Calculated properties

diffusion of the pair of substitutional Cl and a vacancy on N sites along the (11-22) twin boundary in WC-type TaN was studied in PBEsol (remark: not checked against measurements; not relaxed in its magnetic state), where its segregation energy relative to the same defect in bulk TaN (negative = favourable) equals -5.01 eV.